Calculated properties

| Formula | System | Functional | Remark | O 1s XPS binding energy shift vs. the mean over O atoms in the defect-free film [eV] |
|---|---|---|---|---|
| am-InGaZnO4 | O atom (neighbours Ga at 1.98 Å (which has 5 O), In at 2.08 Å (4 O), In at 2.16 Å (6 O), In at 2.32 Å (7 O); 4.0 Å from the defect) at an O vacancy (charge +2; the missing O was bonded to 1 In, 2 Ga and 1 Zn; nearest metals Ga at 2.2 Å, Ga at 2.2 Å, In at 2.3 Å, Zn at 2.7 Å and In at 3.3 Å) | HSE06 ΔSCF on r2SCAN geometries | not checked against measurements; a learned potential made the glass; without the cell's charged background, about 0.2 eV higher per unit of positive charge | -0.17 |